DFT results

According to HSE06, Zr₃TiO₈ (zirconium titanium oxide) (Pmm2) has a calculated smallest valence-to-conduction band gap at the same k-point of 4.397 eV.

At the r2SCAN level, Rb₂LaInO₄ (rubidium lanthanum indium oxide) (P2/m) shows a heat of formation of -2.26 eV atom⁻¹.

At the mBJ level, Al₂In₂CaSrTe₈ (P422) shows a conduction-band effective mass of 0.25 mₑ.

At the MACE-MPA-0 (machine-learned potential) level, intermetallic Ni₂CoAl₃ (P3m1) shows a bulk modulus K of 136 GPa.

At the TASK level, Pb3Cd2S5 (I4/mmm) shows a conduction-band effective mass of 0.28 mₑ.

At the PET-MAD-S 1.6 (machine-learned potential) level, intermetallic Ti₃Mo₄ (I4/mmm) ((001)-plane biaxial strain: -0.8%) shows a volume of 16.1 Å3/atom.

At the PET-OMat-S (machine-learned potential) level, Sr₂TiNbO₆ (strontium titanium niobium oxide) (Fm3̄m) shows a longitudinal wave speed cL in a polycrystal of 7.346 km/s, a transverse acoustic velocity vT in polycrystalline form of 4.101 km/s and an elastic-constant Debye temperature TD of 578.3 K.

At the r2SCAN level, Hf₄ZrTi₃O₄ (hafnium zirconium titanium oxide) (Cm) shows a calculated band gap Eg of 0.00 eV.

At the r2SCAN level, intermetallic Ba₂SnBi₅ (I4mm) shows a bulk modulus K of 35 GPa.

At the LDA level, CdCu₂O₃ (cadmium copper oxide) (Pmmn) (remark: doubtful: it includes the strain energy of another functional's geometry) shows a heat of formation of -0.91 eV atom⁻¹.

At the r2SCAN level, intermetallic V₃Mo₂Cr₄ (P3̄m1) (at 15 GPa) shows a lattice parameter along the a axis of 4.096 Å, a lattice constant c of 7.559 Å, a crystal density of 8.357 g/cm^3, an average nearest-neighbor distance of 2.476 Å, a shortest Mo–neighbor distance in the first coordination shell of 2.503 Å and a maximum distance from Mo to its first-shell neighbors of 2.890 Å.

According to r2SCAN, Cr4Sn (I4/m) has a stiffness matrix element C33 of 386.6 GPa, a stiffness matrix element C44 of 123.4 GPa, a Hill-averaged Poisson ratio of 0.278, a longitudinal wave speed cL in a polycrystal of 6.711 km/s, a transverse acoustic velocity vT in polycrystalline form of 3.724 km/s and an elastic-constant Debye temperature TD of 525.4 K.

At the OFR2 level, AgNCO (R3m) shows a conduction-band effective mass of 0.65 mₑ.

According to r2SCAN, W₄TaZrV₂Si₄ (Amm2) has a near-Fermi-level density of states (DOS, window half-width ≈ 0.4 eV) of 0.723 states/eV per atom, an isotropic shear modulus μ (Hill approximation) of 121.6 GPa, a Young's modulus (Voigt–Reuss–Hill average) of 311.4 GPa, a Hill-averaged Poisson ratio of 0.280, a longitudinal wave speed cL in a polycrystal of 5.913 km/s and a transverse acoustic velocity vT in polycrystalline form of 3.267 km/s.

According to HSE06, BaAu₂HfTe₄ (barium gold hafnium telluride) (I222) has a calculated band gap Eg of 1.80 eV.

According to r2SCAN+D3(BJ), TiW2S2Se4 (P3m1) has a near-Fermi-level density of states (DOS, window half-width ≈ 0.2 eV) of 0.269 states/eV per atom.